Simulation summary

compound	space group	method	result	observed
lanthanum gallium nitride (La₃GaN)	Imma	r2SCAN	density 6.40 g/cm³; energy above competing phases -35 meV/atom; cohesive energy 4.84 eV/atom; states at Fermi level 0.47 per eV per atom	-
barium hafnium oxide (Ba₃HfO₅)	Amm2	r2SCAN	density 6.89 g/cm³; energy above competing phases 12 meV/atom; cohesive energy 6.23 eV/atom	-
Li₂PoO₄	P4₁22	r2SCAN	density 5.81 g/cm³; energy above competing phases 53 meV/atom; cohesive energy 3.76 eV/atom	-
rhodium platinum germanide (RhPt₅Ge₂)	P2/m	r2SCAN	density 16.85 g/cm³; energy above competing phases 24 meV/atom; cohesive energy 5.53 eV/atom; states at Fermi level 0.64 per eV per atom	-
rubidium zinc hydride (Rb₂ZnH₄)	Pnma	r2SCAN	density 3.09 g/cm³; energy above competing phases -45 meV/atom; cohesive energy 2.08 eV/atom	-
Mn3ZnB4	Pmmm	r2SCAN	density 6.26 g/cm³; energy above competing phases 52 meV/atom; cohesive energy 4.80 eV/atom; states at Fermi level 0.26 per eV per atom	-
cadmium telluride (CdTe)	Pa3̄	r²SCAN+rVV10	density 6.34 g/cm³; energy above competing phases 58 meV/atom; cohesive energy 2.36 eV/atom	CdTe (zincblende, F-43m): density = 5.87 g/cm³, cohesive energy = 2.08 eV per atom
Ba₂La₃As₃S₂	I4/mmm	r²SCAN+rVV10	density 5.32 g/cm³; energy above competing phases 30 meV/atom; cohesive energy 5.30 eV/atom	-
Ba3PdV4(PO4)8	P1	r²SCAN+U	density 3.73 g/cm³; energy above competing phases 26 meV/atom	-
rubidium praseodymium fluoride (RbPrF₄)	Pnma	r²SCAN+rVV10	density 5.21 g/cm³; energy above competing phases -35 meV/atom	-
K15In7Ir8O30	P-1	r2SCAN	density 6.93 g/cm³; energy above competing phases 42 meV/atom; cohesive energy 4.28 eV/atom	-
yttrium ruthenium arsenide (YRu₂As₂)	I4/mmm	r2SCAN	density 8.39 g/cm³; cohesive energy 5.28 eV/atom; states at Fermi level 0.406 per eV per atom	-
Ca7Zn16GeSb16	Cm	HSE06	density 5.44 g/cm³; energy above competing phases 23 meV/atom	-
Pd2Te3	R-3m	r²SCAN+rVV10	density 8.39 g/cm³; energy above competing phases 21 meV/atom; cohesive energy 3.62 eV/atom; states at Fermi level 0.35 per eV per atom	-
TcSi₂₃O₄₄(BO₃)	P1	r2SCAN	density 2.72 g/cm³; energy above competing phases 88 meV/atom; cohesive energy 6.39 eV/atom	-
AgGaCl4	P21/c	r²SCAN+rVV10	density 3.51 g/cm³; energy above competing phases -37 meV/atom; cohesive energy 3.08 eV/atom	-
Hf₄Ti₂TlPbB₁₀	Pmn2₁	r2SCAN	density 10.43 g/cm³; energy above competing phases 52 meV/atom; cohesive energy 6.53 eV/atom; states at Fermi level 0.16 per eV per atom	-
potassium gallium oxide (KGaO₂)	I4̄2d	r²SCAN+rVV10	density 3.95 g/cm³; energy above competing phases -123 meV/atom; cohesive energy 4.50 eV/atom	KGaO2 (Pbca): density = 3.78 g/cm³
Ca(BF₄)₂	I4₁/acd	r2SCAN	density 2.41 g/cm³; energy above competing phases 69 meV/atom; cohesive energy 5.35 eV/atom	-
CaY7Ge8Te24	R3	r²SCAN+rVV10	density 5.37 g/cm³; energy above competing phases 26 meV/atom; cohesive energy 3.97 eV/atom; states at Fermi level 0.31 per eV per atom	-
Cs4Zr5O12	P63/mmc	r²SCAN+rVV10	density 5.46 g/cm³; energy above competing phases 117 meV/atom; cohesive energy 6.27 eV/atom	-
palladium selenide (Pd₇Se₄)	P4̄3m	HSE06	density 8.64 g/cm³; energy above competing phases 242 meV/atom	Pd7Se4 (P21212): density = 9.39 g/cm³ (annealed at 405 C)
hafnium titanium oxide (HfTiO₄)	Cmmm	r2SCAN	density 7.01 g/cm³; cohesive energy 7.24 eV/atom	HfTiO4 (Pbcn): density = 7.21 g/cm³
rubidium scandium hafnium sulfide (RbSc₁₃Hf₆S₃₂)	P1̄	r²SCAN+rVV10	density 3.82 g/cm³; cohesive energy 5.78 eV/atom	-